Computed values

## Sc₂Ni₂Zn [P4/m], (201) slab, spin polarization neglected
r²SCAN results
γ_surf: 1.40 J m⁻²